Simulation summary

According to PBEsol, a two-dimensional (2D) nanosheet of ordered W<sub>0.5</sub>Mo<sub>0.5</sub>S<sub>2</sub> has an ionization potential (IP) of 5.86 eV.
According to PET-OMat-S (machine-learned potential), Hf<sub>3</sub>Nb<sub>3</sub>CN<sub>5</sub> [P3m1] has a minimum optical phonon frequency ω<sub>min</sub> at the Γ point (imaginary modes negative) of 67.68 cm^-1.
At the PBE+D3(BJ) level, WNbO<sub>4</sub> [P-6m2] (-3% biaxial strain in the (0001) plane) shows a mean atomic volume of 11.3 Å³ per atom.
According to r2SCAN+D3(BJ)-ATM, BaCaNb2O6 [P4/mmm] has a mean atomic volume of 13.2 Å³ per atom.
According to SevenNet-0 (machine-learned potential), BaMn2P2 [I4/mmm] has a formation energy per atom of -0.82 eV/atom.
At the r²SCAN level, RuNi<sub>3</sub>Ge<sub>4</sub> [Pm] (+1.2% uniaxial strain along [001]) shows a calculated energy band gap of 0.00 eV.
According to PBEsol, ordered Mg<sub>0.5</sub>Zn<sub>0.5</sub>SiO<sub>3</sub> [R3] (+1.5% biaxial strain in the (10-10) plane, other dimensions held) has a calculated minimum vertical band gap of 4.375 eV.
In experiments on BN (F-43m), the bulk modulus is 400 GPa (zinc blende, 300 K, adiabatic, derived from elastic constants). According to LDA, BN [F-43m] has a bulk modulus of 394 GPa.
According to PBEsol, Nb<sub>3</sub>VSe<sub>6</sub> [P6<sub>3</sub>22] (+2.25% uniaxial strain along [1-100], other dimensions held) has an average distance from each atom to its closest neighbor of 2.538 Å, a shortest bond length from Se to its first coordination sphere of 2.511 Å and a maximum first-shell bond length around selenium of 2.618 Å.
At the r²SCAN level, RuCo<sub>2</sub>Si<sub>6</sub> [P-3m1] (+2% biaxial strain in the (11-20) plane, other dimensions held) shows a D(E) averaged from about 0.2 eV below to about 0.2 eV above E<sub>F</sub> of 0.336 states/eV per atom and a mean in-plane stress (negative in compression) of 7.906 GPa.
According to LDA, VWSi<sub>4</sub> [F222] has a formation energy per atom of -0.43 eV/atom.
According to r²SCAN, h-MgO [P6<sub>3</sub>/mmc] (remark: doubtful: it includes the strain energy of another functional's geometry) has a relative total energy (R-3m phase taken as zero) of -3.61 meV/atom.
According to CHGNet 0.3.0 (machine-learned potential), WC-type TaN (-0.5% biaxial strain in the (0001) plane) has an E<sub>strain</sub> of 0.539 meV/atom and a mean in-plane stress (negative in compression) of -1.713 GPa.
At the PBEsol level, ordered AlP<sub>0.5</sub>As<sub>0.5</sub> [P-4m2] (+2% uniaxial strain along [110], other dimensions held) (remark: doubtful) shows an ε(0) of 11.2.
At the PBE level, Sr<sub>3</sub>PbF<sub>8</sub> [Pm-3m] shows a crystal density of 5.037 g/cm^3, an average distance from each atom to its closest neighbor of 2.547 Å, a unit-cell edge length a of 5.897 Å and a mean Sr-site bond distance (CN = 8) of 2.544 Å.
According to PBE, Hf5C2N3 [R-3m] (-4.5% biaxial strain in the (0001) plane) has a strain along the (0001) plane normal of 3.085 %.
According to MS2, ordered Hf<sub>0.5</sub>Ti<sub>0.5</sub>N [P-6m2] (on the lattice of HfZrN2) (remark: doubtful) has an average electron speed at the Fermi level of 3.772 10⁵ m/s.
According to PBEsol, CoPdCu [P-3m1] (+0.75% biaxial strain in the (0001) plane) (remark: doubtful) has a mean in-plane stress (negative in compression) of 2.581 GPa.
At the rev-vdW-DF2 level, GeYSb<sub>3</sub>Te<sub>7</sub> [P3m1] shows a mean atomic volume of 32.0 Å³ per atom.
According to HSE06@PBE, LiBiSn<sub>2</sub>O<sub>6</sub> [R3] (at 4 GPa) has a calculated energy band gap of 3.21 eV.
According to SevenNet-l3i5+D3(BJ) (machine-learned potential), HfZr3O8 [Immm] has a mean atomic volume of 13.0 Å³ per atom.
At the PET-OMAD-S (machine-learned potential) level, Na8IrPtO8 [P4/m] (+1.2% uniaxial strain along [110]) shows a mean atomic volume of 13.3 Å³ per atom.
In experiments on NaF (Fm-3m), the band gap is 11.6 eV (NaCl structure). According to PBEsol, villiaumite (NaF) has a calculated minimum vertical band gap of 5.903 eV.
According to PBE, Cd₂AsBr [R3m] (P = 2 GPa) has a mean atomic volume of 30.4 Å³ per atom.